Computed values

the reaction SiH4* → SiH3* + H* on Ru/Si-terminated CsCl-type RuSi(110) precovered with 13.4 O per nm², 0.97 nm² cell by harmonic transition-state theory on r2SCAN+rVV10//rev-vdW-DF2 (remark: the same calculation in rev-vdW-DF2 missed its lab check on clean surfaces' barriers; the layer has a lower arrangement that the search missed; the surface itself rearranges; counts from the reactant's rearranged layer; the top may be too high, as its layer is in a higher form than the reactant's; may include a further rebuilding of the surface; DFT didn't follow the whole path; an earlier saddle may be higher) -> log10 of the reaction probability per collision from the gas (300 °C, if the layer doesn't block it) -3.9
SiH<sub>3</sub>CH<sub>3</sub>(ads) → CH<sub>3</sub>(ads) + SiH<sub>3</sub>(ads) on Si-terminated WSi<sub>2</sub>(112) (tetragonal phase) precovered with 6.4×10¹⁴ Br atoms/cm², 1.24 nm² cell by harmonic transition-state theory on r2SCAN+rVV10//rev-vdW-DF2 (remark: the same calculation in rev-vdW-DF2 missed its lab check on clean surfaces' barriers; the layer has a lower arrangement that the search missed; the surface itself rearranges; the layer rearranges into a higher form than its reference, and a lower one may exist; only an estimate, as no saddle converged) -> log10 of the reaction probability per collision from the gas (300 °C, if the layer doesn't block it) -26.0